PET-OMat-S (machine-learned potential) predicts that ordered Zr0.5Ti0.5Cu in No. 99 has a cell volume per atom of 16.0 Å³ per atom. r²SCAN gives Ba4ZrMn3O12 in No. 166 a largest atomic spin magnetic moment of 2.810 μ_B. PBE+U gives AgFeZrF7 in Cmcm a largest atomic spin magnetic moment of 3.790 μ_B. GGA-PBEsol gives wurtzite cadmium(II) telluride in No. 186 ((0001) biaxial strain, ε∥ = +1%, ε⊥ = 0) an E_strain of 1.586 meV atom⁻¹ and a mean biaxial stress (tension positive) of 0.905 GPa. r²SCAN predicts that ordered In0.75Ga0.25P in No. 156 has an a-axis lattice constant of 4.085 angstrom, a c-axis lattice parameter of 26.96 angstrom, a D_calc of 4.587 g/cm³, an average nearest-neighbor distance ⟨dNN⟩ of 2.486 angstrom, a minimum first-shell coordination distance d_min of P of 2.370 angstrom and a maximum first-shell P–neighbour separation r_max of 2.566 angstrom. WC gives ordered Si0.5Sn0.5O2 in No. 115 an effective mass of electrons of 0.23 m₀. GGA-PBEsol gives ZnSc2GeO6 in No. 187 a formation energy from the elements of -2.52 eV per atom. r2SCAN+D3(BJ) predicts that AlNbAs2Cl2 in No. 10 (with the lattice vectors of AlNbAs2Br2) has an average nearest-neighbor distance ⟨dNN⟩ of 2.535 angstrom and a mean distance d_avg of the 3 nearest atoms from the Cl site of 2.596 angstrom.